Formula  Symmetry  Method  Remark  Highest-frequency Γ mode without LO–TO splitting [cm^-1]
C3H5N9  P-1  r2SCAN+rVV10  without LO-TO splitting  3380
monoclinic LaTa(PO4)2(SO4)  Cc  DFT (r2SCAN)  without LO-TO splitting  1311
monoclinic LaAgSe2  P2_1/c  r2SCAN+rVV10  without LO-TO splitting  190
Ba2CaMg3F12  R-3m  DFT (r2SCAN)  has imaginary modes; without LO-TO splitting  589
orthorhombic YCoSi2  Cmcm  DFT (r2SCAN)  without LO-TO splitting  430
orthorhombic ZrSnSe4  Imm2  r2SCAN+rVV10  without LO-TO splitting  292
orthorhombic SrCaMnS3  Cmcm  DFT (r2SCAN)  without LO-TO splitting  330
tetragonal Tl2HgGeTe4  I-42m  r2SCAN+rVV10  without LO-TO splitting  216
monoclinic Ba8Bi4O17  Cm  DFT (r2SCAN)  has imaginary modes; without LO-TO splitting  625
tetragonal Al2SiS  I-42d  DFT (r2SCAN)  without LO-TO splitting  477
cubic AuGaCr4S8  F-43m  DFT (r2SCAN)  without LO-TO splitting  409
tetragonal CaAg2P4O12  P4/nbm  DFT (r2SCAN)  without LO-TO splitting  1249
1T-TiSe2  P-3m1  r2SCAN+rVV10  has imaginary modes; without LO-TO splitting  303
Sr2CaPN  P4/mmm  DFT (r2SCAN)  has imaginary modes; without LO-TO splitting  323
orthorhombic Mg2ZnSnF8  Cmmm  DFT (r2SCAN)  without LO-TO splitting  491
cubic KMgBO3  P2_13  DFT (r2SCAN)  without LO-TO splitting  1334
tetragonal SrCaTiO4  I4mm  DFT (r2SCAN)  without LO-TO splitting  619
AgAlSiTe4  I-4  r2SCAN+rVV10  without LO-TO splitting  363
monoclinic Sr4AsPBr2  P2/m  r2SCAN+rVV10  without LO-TO splitting  245
monoclinic LaSnF7  P2_1/c  DFT (r2SCAN)  without LO-TO splitting  632
2H-WTe2  P6_3/mmc  r2SCAN+rVV10  without LO-TO splitting  247
monoclinic Cu2B2SeS3  C2  DFT (r2SCAN)  without LO-TO splitting  643
Cs3ScSb2  Ibam  r2SCAN+rVV10  without LO-TO splitting  248
clinopyroxene CaMnSi2O6  -  PBEsol+U  without LO-TO splitting  1030
orthorhombic Ca3TaN3  Cmcm  DFT (r2SCAN)  without LO-TO splitting  803
tetragonal MgCdTe2  I-42d  r2SCAN+rVV10  without LO-TO splitting  263
orthorhombic RbAlVF6  Imma  r2SCAN+U  has imaginary modes; without LO-TO splitting  656
orthorhombic CaYCuS3  Cmcm  DFT (r2SCAN)  without LO-TO splitting  306
monoclinic YbO(OH)  -  DFT (r2SCAN)  without LO-TO splitting  3802
WO2F  C2/c  r2SCAN+U  without LO-TO splitting  937
monoclinic SrPd2F8  C2/m  DFT (r2SCAN)  without LO-TO splitting  595
trigonal Cs2PuCl6  P-3m1  r2SCAN+rVV10  without LO-TO splitting  301